First-principles data

phonons alone in r2SCAN, at 300 K run on orthorhombic Al7ZnSc3Ge in Pmmm, orthorhombic finished: mean free path of electrons at 300 K in r2SCAN = 14.1 nm
r2SCAN run on triclinic Mo3O8F2 in P1, triclinic finished: magnetic moment = 0.0 μB/atom
r2SCAN+U run on orthorhombic copper(II) oxide in Pbam, orthorhombic finished: magnetic moment = 0.0 μB/atom
r2SCAN run on orthorhombic GaIn3Se3 in Pnnm, orthorhombic finished: volume = 28 Å³/atom
an independent-particle absorption spectrum (r2SCAN, shifted to HSE06's gap) run on orthorhombic Ba5K2Sb3As in Cmcm, orthorhombic finished: photon energy at which absorption reaches 1 per μm = 1.21 eV, long-wave birefringence by independent particles = 0.170, spread of the onset of absorption between polarisations = 0.72 eV, long-wave refractive index by independent particles = 2.86, electronic permittivity by independent particles = 8.18, limiting solar efficiency of a film 50 nm thick = 13.4 %
r2SCAN+rVV10 with the gap of HSE06, with independent particles run on tetragonal BeBi2B2O7 in P-421m, tetragonal finished: highest principal long-wave refractive index = 2.18, energy of the single oscillator that stands for its dispersion = 8.4 eV
full matrix elements in PBEsol, on HSE06's bands run on B1 barium monoxide, carriers: electrons finished: electron mobility from full matrix elements = 45 cm²/(V s)
r2SCAN run on orthorhombic Al6PtPd2 in Immm, orthorhombic finished: formation energy = -0.7 eV/atom
HSE06 run on monoclinic K2I4O11 in C2/c, monoclinic finished: formation energy = -0.5 eV/atom
PBEsol run on trigonal Mo2TiC2(0001) surface in P-3m1, trigonal finished: surface energy = 3.0 J/m2
r2SCAN run on hexagonal thorium monophosphide in P63/mmc, hexagonal, non-spin-polarized finished: density = 8.37 g/cm³, cohesive energy = 6.14 eV/atom, states at Fermi level = 0.569 per eV per atom [experimental value: ThP (Fm-3m): density 8.813 g/cm³ (X-ray), cohesive energy 1270 kJ/mol (heats of formation)]
HSE06 run on triclinic SiP4Se2 in P-1, triclinic finished: theoretical band gap = 1.3 eV
a calculation of effective masses (r2SCAN on HSE06's structure, without spin-orbit coupling) run on BiAsO3 in P21/m finished: distance from the electrons' edge to the other spin's = 0.00 eV, electrons' distance to the next band at their edge = 1.07 eV, holes' least distance to the next band, among the states near their edge = 0.00 eV, hole mass in the lightest direction = 0.68 mₑ, hole mass in the heaviest direction = 9.19 mₑ, distance from the holes' edge to the other spin's = 0.00 eV
rev-vdW-DF2 run on rhombohedral Ge3AsTe3 in R3m, rhombohedral finished: density = 6.00 g/cm³, energy above competing phases = 22 meV/atom
r2SCAN+rVV10 run on rhombohedral PdBi4Te3 in R3m, rhombohedral finished: formation energy = -0.2 eV/atom
r2SCAN run on cubic Ta2OF4 in Im-3m, cubic finished: magnetic moment = 0.1 μB/atom